Q: What does PBEsol ΔSCF on r2SCAN+rVV10 geometries give for a C atom (bonded to 2 O and C, and to O of the surface) of intact adsorbed EtCOOH on bare monoclinic ZrO2(-111) (coverage 0.75 per nm²) (remark: its lab check passed, but had no case like this; at best metastable, as a reacted form is lower; a bond of the surface opens)?
A: The C 1s binding energy (referenced to the vacuum level of the adsorbate-free surface, calibrated to one measured line) is 294.02 eV.

Task: estimate the RPBE ΔSCF on r2SCAN+rVV10 geometries result for a C atom (bonded to H and 2 C, and to Pt of the surface; one of 5 alike) of intact adsorbed aniline on bare Pt(111) (coverage 0.94 per nm²) (remark: its lab check passed, but had no case like this).
Answer: BE(C 1s) relative to the Fermi edge with single-line experimental calibration 284.47 eV

Task: estimate the r2SCAN ΔSCF on r2SCAN+rVV10 geometries result for a C atom (in C9H17N2O3Ti; bonded to H and 2 C; C-C 1.34 to 1.47 Å) of the adsorbed product of the step O-Ti(C5H5)(NMe2)2* + O3 → O-Ti(NMe2)2(C5H5O3)* (earlier: TiCp(NMe2)3 binds at O-H and loses NMe2 as HNMe2) on OH-terminated α-cristobalite SiO<sub>2</sub>(101) bearing 4.9 single Si–OH groups per square nanometer (adsorbate coverage of 0.61 per nm²) (remark: its lab check passed, but had no case like this; the product may have lower forms).
Answer: C 1s binding energy (referenced to the vacuum level of the adsorbate-free surface, calibrated to one measured line) 290.40 eV

Q: What does r2SCAN ΔSCF on r2SCAN+rVV10 geometries give for a C atom (in a molecule with no bond to the surface; bonded to 3 H and Si; C-Si 1.86 Å; one of 2 alike) of intact adsorbed SiMe3(OEt) on Ru(0001)-(2×2) with 0.25 ML of O in hcp sites (adsorbate coverage of 0.99 per nm²) (remark: its lab check passed, but had no case like this; the hole is probably overscreened in this small cell)?
A: The BE(C 1s) relative to the Fermi edge with single-line experimental calibration is 284.43 eV.

Q: What does r2SCAN ΔSCF on r2SCAN+rVV10 geometries give for a C atom (in C12H29N3Ta; bonded to 2 H, N and C; one of 4 alike) of the adsorbed product of the step O-H* + Ta(NtBu)(NEt2)3 → O-Ta(NtBu)(NEt2)2* + HNEt2 on hydroxylated α-Al<sub>2</sub>O<sub>3</sub> (0001) facet with bridge-bonded OH at a surface concentration of 15.3/nm² (adsorbate coverage of 0.73 per nm²) (remark: its lab check passed, but had no case like this; the product may have lower forms)?
A: The C 1s binding energy (referenced to the vacuum level of the adsorbate-free surface, calibrated to one measured line) is 289.25 eV.

Q: What does r2SCAN ΔSCF on r2SCAN+rVV10 geometries give for a C atom (bonded to 3 H and C; one of 2 alike) of intact adsorbed iPrOH on fluorinated anatase TiO<sub>2</sub>(101) surface holding 5.2 bridging and 5.2 terminal F per nm² (adsorbate coverage of 0.86 per nm²) (remark: its lab check passed, but had no case like this)?
A: The C 1s binding energy (referenced to the vacuum level of the adsorbate-free surface, calibrated to one measured line) is 291.03 eV.

Task: estimate the RPBE ΔSCF on r2SCAN+rVV10 geometries result for a C atom (in C5H5; bonded to H and 2 C, and to Cu of the surface; one of 4 alike) of reacted MgCp2 (split into C5H5Mg (on Cu) and C5H5 (on Cu)) on clean Cu(100) surface (adsorbate coverage of 0.99 per nm²) (remark: its lab check passed, but had no case like this; other products may be lower).
Answer: BE(C 1s) relative to the Fermi edge with single-line experimental calibration 284.14 eV

Q: What does HSE06 ΔSCF on r2SCAN+rVV10 geometries give for a C atom (bonded to 3 H and N; one of 2 alike) of intact adsorbed HNMe2 on bare (-111) surface of monoclinic HfO<sub>2</sub> (adsorbate coverage of 0.76 per nm²) (remark: its lab check passed, but had no case like this)?
A: The C 1s binding energy (referenced to the vacuum level of the adsorbate-free surface, calibrated to one measured line) is 291.36 eV.

Q: What does RPBE ΔSCF on r2SCAN+rVV10 geometries give for a C atom (in C2H5; bonded to 2 H and C, and to Ir of the surface; one of 2 alike) of reacted GaEt3 (split into C2H5Ga (on Ir) and 2 × C2H5 (on Ir)) on clean Ir(111) surface (adsorbate coverage of 0.98 per nm²) (remark: its lab check passed, but had no case like this; other products may be lower)?
A: The BE(C 1s) relative to the Fermi edge with single-line experimental calibration is 283.06 eV.

Task: estimate the r2SCAN ΔSCF on r2SCAN+rVV10 geometries result for a C atom (bonded to 3 H and O; one of 4 alike) of intact adsorbed Ti(OMe)4 on bare Mo(110) (coverage 0.89 per nm²) (remark: its lab check passed, but had no case like this).
Answer: BE(C 1s) relative to the Fermi edge with single-line experimental calibration 286.27 eV

Task: estimate the PBEsol ΔSCF on r2SCAN+rVV10 geometries result for a C atom (in CH3O3S, which has no bond to the surface; bonded to 3 H and S) of reacted MeSO3H (split into CH3O3S (with no bond to the surface) and H (on N)) on TiN(111) slab capped by a complete layer of NH in place of the next N plane (adsorbate coverage of 1.08 per nm²) (remark: its lab check passed, but had no case like this; an idealized termination; other products may be lower; the hole is probably overscreened in this small cell; a charge-transfer final state, so the main line may lie higher).
Answer: BE(C 1s) relative to the Fermi edge with single-line experimental calibration 286.10 eV

Task: estimate the HSE06 ΔSCF on r2SCAN+rVV10 geometries result for a C atom (in C8H12Pt; bonded to 2 H and C, and to Si of the surface) of reacted Pt(MeCp)Me3 (split into C9H15Pt (on N and Si) and H (on N)) on bare β-Si3N4(0001) (coverage 0.67 per nm²) (remark: its lab check passed, but had no case like this; the surface is metastable, as it has a lower form; other products may be lower).
Answer: C 1s binding energy (referenced to the vacuum level of the adsorbate-free surface, calibrated to one measured line) 290.32 eV

Task: estimate the HSE06 ΔSCF on r2SCAN+rVV10 geometries result for a C atom (bonded to 2 C and F) of intact adsorbed hexafluorobutadiene on clean AlN(10-10) (adsorbate coverage of 1.08 per nm²) (remark: its lab check passed, but had no case like this; at best metastable, as a reacted form is lower; less sure, as electrons probably drifted into a level that the hole pulls down).
Answer: C 1s binding energy (referenced to the vacuum level of the adsorbate-free surface, calibrated to one measured line) 292.48 eV

Task: estimate the RPBE ΔSCF on r2SCAN+rVV10 geometries result for a C atom (bonded to H and 2 C, and to 3 W of the surface) of intact adsorbed Mo(C6H6)2 on clean W(110) surface (adsorbate coverage of 0.88 per nm²) (remark: its lab check passed, but had no case like this; partly dissociated, with a bond stretched by over 18%).
Answer: BE(C 1s) relative to the Fermi edge with single-line experimental calibration 284.92 eV

Q: What does RPBE ΔSCF on r2SCAN+rVV10 geometries give for a C atom (in C6H5CoO; bonded to H, 2 C and Co; one of 5 alike) of the adsorbed product of the step CoCp(CO)2 → Co(C5H5)(CO)* + CO* on clean Pd(111) surface (adsorbate coverage of 0.95 per nm²) (remark: its lab check passed, but had no case like this; may be in another magnetic state; the product may have lower forms)?
A: The BE(C 1s) relative to the Fermi edge with single-line experimental calibration is 284.05 eV.

Q: What does r2SCAN ΔSCF on r2SCAN+rVV10 geometries give for a C atom (in C4H11O3Si; bonded to 3 H and C; one of 2 alike) of the adsorbed product of the step O-Si(OEt)3* + H2O → O-Si(OH)(OEt)2* + EtOH (earlier: Si(OEt)4 binds at O-H and loses OEt as EtOH) on amorphous InGaZnO4 with 6.9 OH per nm² (coverage 0.86 per nm²) (remark: its lab check passed, but had no case like this; one small patch, and a learned potential made the glass; the surface is metastable, as it has a lower form; the product may have lower forms)?
A: The C 1s binding energy (referenced to the vacuum level of the adsorbate-free surface, calibrated to one measured line) is 289.15 eV.